crystal; space group; case; functional; result
L12 TiIr₃; Pm3̄m, #221; pressurized to 10 GPa; PBEsol; "electronic DOS in a window of about ±0.2 eV centered on the Fermi energy 0.633 states/eV per atom; average band velocity magnitude at E_F 5.121 10⁵ m/s"
intermetallic BaAgZn₂Ga; Imm2, #44; pressurized to 4 GPa; HSEsol+SOC; electronic DOS in a window of about ±0.2 eV centered on the Fermi energy 0.342 states/eV per atom